Computed values

According to rVV10, an ultrathin sheet of trigonal Ca2CdI6 (space group P-31m) (2-layer) (remark: doubtful) has a hole mass (harmonic mean over directions) of 0.588 m_e.

According to r²SCAN, BaSrCa2Bi2S (space group Fmm2) has a hole mass (harmonic mean over directions) of 0.479 m_e and an energy of mixing from Sr2Ca2Bi2S and Ba2Ca2Bi2S in the I4/mmm structure of 2.101 meV/atom.

At the PBEsol level, monoclinic BaCuBSe3 (space group C2/m) (remark: doubtful) shows a hole mass (harmonic mean over directions) of 0.490 m_e.

At the HSE06 level, rhombohedral NaAlSn2O6 (space group R3) shows a hole mass (harmonic mean over directions) of 2.960 m_e.

At the r²SCAN level, triclinic CsTiSeS2 (space group P-1) shows a hole mass (harmonic mean over directions) of 1.336 m_e.

At the PBEsol level, BaSr5ZrO8 (space group Immm) (remark: doubtful) shows a hole mass (harmonic mean over directions) of 1.003 m_e.

At the r²SCAN level, cubic PdTl2Br6 (space group Fm-3m) (remark: doubtful) shows a hole mass (harmonic mean over directions) of 1.171 m_e.

At the PBEsol level, PbCd3Se2S2 (space group Pmm2) (remark: doubtful) shows a hole mass (harmonic mean over directions) of 1.312 m_e.

At the r²SCAN level, hexagonal ordered GaTe0.5Se0.5 (space group P6_3mc) shows a hole mass (harmonic mean over directions) of 0.321 m_e.

At the PBEsol level, tetragonal ordered Cd0.4Hg0.4Zn0.2S (space group I-4m2) shows a hole mass (harmonic mean over directions) of 0.157 m_e, a shear modulus (Hill average) of 19.03 GPa, a Young's modulus (Hill average) of 51.95 GPa, an elastic constant C11 of 95.15 GPa and an elastic constant C12 of 38.81 GPa.

At the r²SCAN level, tetragonal NaTaN2 (space group I-42d) (remark: doubtful) shows a hole mass (harmonic mean over directions) of 1.353 m_e.

At the r2SCAN+D3(BJ) level, rhombohedral CaMgP2Se6 (space group R3) shows a hole mass (harmonic mean over directions) of 1.176 m_e.

According to r2SCAN+D3(BJ), an ultrathin sheet of monoclinic ordered WSSe0.5Te0.5 (space group Cm) (2-layer) has a hole mass (harmonic mean over directions) of 1.786 m_e.

According to GLLB-SC, tetragonal Ba2TeH2 (space group I4/mmm) (remark: doubtful) has a hole mass (harmonic mean over directions) of 0.886 m_e.

At the PBEsol level, La3CuO6 (space group P2/m) shows a hole mass (harmonic mean over directions) of 2.383 m_e, a shear modulus (Hill average) of 54.57 GPa, a Young's modulus (Hill average) of 143.6 GPa, a Poisson's ratio (Hill average) of 0.316 and a longitudinal speed of sound in a polycrystal of 5.543 km/s.

According to HLE16, tetragonal BaCa3Sb2O (space group I4mm) has a hole mass (harmonic mean over directions) of 0.378 m_e.

At the BLYP level, tetragonal ordered Sr0.8Ca0.2S (space group I4/mmm) shows a hole mass (harmonic mean over directions) of 0.544 m_e.

According to r2SCAN+rVV10+SOC, trigonal RbK2I3 (space group P-3m1) has a hole mass (harmonic mean over directions) of 1.040 m_e.

According to r2SCAN+D3(BJ), Ba8As4SeS (space group F-43m) has a hole mass (harmonic mean over directions) of 1.667 m_e.

At the r2SCAN+D4 level, an ultrathin sheet of monoclinic ordered In0.25Ga0.75Te0.25Se0.75 (space group Cm) (2-layer) shows a hole mass (harmonic mean over directions) of 0.255 m_e.

At the mTASK level, monoclinic LaPbO2Cl (space group P2_1/m) shows a hole mass (harmonic mean over directions) of 1.828 m_e.

According to LDA, monoclinic Li2CaI4 (space group C2/m) has a hole mass (harmonic mean over directions) of 0.804 m_e.

According to r²SCAN, MgCdZn4S2Se4 (space group P1) has a hole mass (harmonic mean over directions) of 0.382 m_e, a shear modulus (Hill average) of 25.56 GPa, a Young's modulus (Hill average) of 67.58 GPa, an energy of mixing from MgZn2SSe2 and CdZn2SSe2 in the Cm structure of 0.228 meV/atom, a Poisson's ratio (Hill average) of 0.322 and a longitudinal speed of sound in a polycrystal of 4.566 km/s.

According to HLE16, cubic CaF2 (remark: doubtful) has a hole mass (harmonic mean over directions) of 2.599 m_e.